Simulation summary

r2SCAN meta-GGA predicts that Mg₃Ga₆Al (Immm, No. 71) has a wavelength at the reflectance minimum of 570 nm and a reflectance at the dip minimum of 76 %.